Calculated properties

According to PBEsol, AlHf2Si2 (Immm, #71) has a bulk modulus K of 147 GPa.

According to PBEsol, ordered LaNiGe0.5Si0.5 (P-6m2, #187) has a bulk modulus K of 97 GPa.

At the PBEsol level, In2PdLa (Fm-3m, #225) shows a bulk modulus K of 79 GPa.

According to BEEF-vdW, ordered W0.5Mo0.5SSe (P-6m2, #187) has a bulk modulus K of 36 GPa.

At the r2SCAN level, GaPdLa2 (Amm2, #38) shows a bulk modulus K of 59 GPa.

According to PBEsol, NbSc2LiO6 (R3, #146) has a bulk modulus K of 111 GPa.

At the PBEsol level, Au4CuIn (P3m1) shows a bulk modulus K of 140 GPa.

According to HSE06, ordered Rb0.2Cs0.2K0.6F (Cm, #8) has a bulk modulus K of 27 GPa.